Simulation summary

Ga$_2$CuPtCa(1 0 0) slab (space group I-4m2), t$_{film}$ = 4.1 Å / r2SCAN+SOC / work function φ 3.77 eV
TiHfGe(0 0 1) slab (space group I4/mmm), t$_{film}$ = 7.4 Å / HSE06 hybrid DFT / work function φ 3.24 eV
Mo$_4$TaTi(1 0 0) slab (space group Cmmm), t$_{film}$ = 8.9 Å / HSE06 hybrid DFT / work function φ 4.56 eV
VMoS$_3$Se, iodine replacing sulfur ($\mathrm{I_{S}}$) (site 2 of 3) in a sheet, dopant: I, 16.7% / MGGAC (remark: doubtful) / work function φ 6.20 eV
Zn$_5$Ti$_2$Si(1 0 0) slab (space group Pbam), t$_{film}$ = 13.7 Å / HSE06 hybrid DFT / work function φ 3.37 eV
Al$_4$CuCoRu$_2$(1 1 0) slab (space group P4mm), t$_{film}$ = 6.3 Å / HSE06 hybrid DFT (remark: doubtful) / work function φ 4.77 eV
SnV(10-11) slab (space group P6/mmm), t$_{film}$ = 7.6 Å / SCAN+rVV10 / work function φ 4.57 eV
Fe$_3$B(0 1 0) slab (space group Pnma), t$_{film}$ = 9.8 Å / r2SCAN meta-GGA (remark: doubtful) / work function φ 3.61 eV
Pd$_2$Te$_3$(11-20) slab (space group R-3m), t$_{film}$ = 6.0 Å / optB88-vdW / work function φ 4.84 eV
Cu$_2$AgCa$_2$(1 0 0) slab (space group C2/c), t$_{film}$ = 14.2 Å / DFT (PBEsol) / work function φ 2.78 eV
Lu2Pt (space group Pnma), (010) surface, 4.6 Å film / HSEsol / work function φ 2.88 eV
Sn$_6$AuPdSb$_2$(1 0 0) slab (space group C2), t$_{film}$ = 5.8 Å / MGGAC (remark: doubtful: the cells may differ in a second way, such as a distortion that only some of them made, so their differences needn't come from the stated change) / work function φ 4.22 eV
orthorhombic EuF$_3$(1 0 0) slab, t$_{film}$ = 9.9 Å / DFT (PBEsol) / work function φ 6.47 eV
Sn$_6$Ru$_4$Sc(0 0 1) slab (space group I-42m), t$_{film}$ = 14.6 Å / TM / work function φ 4.65 eV
Au$_4$PdCa$_5$, (110)-oriented film, ~8 Å thick, outermost Au replaced by Li / DFT (PBEsol) / work function φ 3.23 eV
InAg$_4$Au(11-20) slab (space group P3m1), t$_{film}$ = 4.4 Å / HSEsol (remark: doubtful) / work function φ 4.59 eV
CuPdBa$_2$P$_2$(11-20) slab (space group P-6m2), t$_{film}$ = 8.3 Å / GAM / work function φ 3.02 eV
Pt$_2$Ta(0 1 0) slab (space group Immm), t$_{film}$ = 9.8 Å / HSE06 hybrid DFT / work function φ 4.72 eV
TaLaSi$_3$(11-20) slab (space group P6$_3$/mmc), t$_{film}$ = 6.2 Å / HSEsol+SOC / work function φ 4.63 eV
RuO$_2$(1 0 0) slab (space group C2/m), t$_{film}$ = 20.7 Å / HSE06 hybrid DFT / work function φ 6.05 eV [experiment: RuO2 (P42/mnm): work function = 4.9 eV]
Ni$_5$SiSe$_2$, neutral nickel on the selenium site (NiSe) in a sheet, calculated in a cell of 32 atoms / optB86b-vdW (remark: doubtful) / work function φ 4.59 eV
Ni$_2$PtFe$_3$, (110)-oriented film, roughly 7 angstroms thick, using the ordered phase's crystallographic axes, outermost iron atoms replaced by manganese / HSE06 hybrid DFT / work function φ 4.48 eV
FeMn$_4$Ta$_5$(1 0 1) slab (space group P4/mmm), t$_{film}$ = 8.9 Å / r2SCAN meta-GGA / work function φ 3.93 eV
BaPdGeSi2 (space group I4mm), (100) surface, 4.4 Å film / DFT (PBEsol) / work function φ 3.63 eV
AlCu$_2$Ba, (11-20)-oriented film, approximately 13 Å thick, indexed in the unit cell of the ordered structure / MGGAC / work function φ 3.13 eV
IrCo8 (space group I4/mmm), (001) surface, 7.0 Å film / r2SCAN meta-GGA / work function φ 4.40 eV
ZrIrGa2 (space group Cmcm), (001) surface, 12.8 Å film / r2SCAN+rVV10 / work function φ 4.39 eV
Ga$_2$Ni$_4$Y$_2$Sr(0 1 0) slab (space group C2/m), t$_{film}$ = 8.1 Å / DFT (PBEsol) / work function φ 3.50 eV
GaPt$_6$Ba$_2$As(11-20) slab (space group R-3m), t$_{film}$ = 10.0 Å / r2SCAN+SOC / work function φ 4.23 eV
Pd$_3$Mg$_2$Sb(10-10) slab (space group P-3m1), t$_{film}$ = 7.8 Å / DFT (PBEsol) / work function φ 4.27 eV
ZrSc$_3$, (0001)-oriented film, ~8 Å thick, outermost Sc replaced by Y / HSE12s / work function φ 3.81 eV
Zn$_3$ScMg(0 0 1) slab (space group Cmcm), t$_{film}$ = 8.7 Å / OFR2 / work function φ 4.18 eV